First-principles data

SrAg$_{2}$F$_{4}$ (I4/mmm)
functional: r2SCAN+rVV10
bulk modulus: 82 GPa

Co$_{3}$Fe$_{7}$SbO$_{16}$ (P6$_{3}$mc)
functional: r2SCAN+U
bulk modulus: 176 GPa

YCuZrS$_{4}$ (Imma)
functional: r²SCAN
bulk modulus: 75 GPa

WReC$_{2}$ (Imm2)
functional: r²SCAN
bulk modulus: 422 GPa

Pd$_{3}$Te$_{2}$ (Cmcm)
functional: r²SCAN
bulk modulus: 115 GPa

SiOF$_{2}$ (Ama2)
functional: r²SCAN
bulk modulus: 21 GPa

ZrWO4 (C2/m)
functional: r²SCAN
bulk modulus: 167 GPa

Sc3Zr3NiSb2 (P-62m)
functional: GGA-PBEsol
bulk modulus: 98 GPa

Fe3GaRh2O9 (P63/mcm)
functional: r2SCAN+U
bulk modulus: 209 GPa

Tl$_{2}$Bi$_{2}$Te (R$\bar{3}$m)
functional: r²SCAN
bulk modulus: 21 GPa

YCoSi2 (Immm)
functional: r²SCAN
bulk modulus: 130 GPa

NbMoN$_{2}$ (P$\bar{6}$m2)
functional: r²SCAN
bulk modulus: 349 GPa

CdSnSb$_{2}$ (P3m1)
functional: r2SCAN+rVV10
bulk modulus: 42 GPa

Ta2O3 (P4/m)
functional: r2SCAN+rVV10
bulk modulus: 244 GPa

ScCr3Te6 (P-31c)
functional: r2SCAN+rVV10
bulk modulus: 45 GPa

TcSi$_{2}$ (I4/mmm)
functional: r²SCAN
bulk modulus: 224 GPa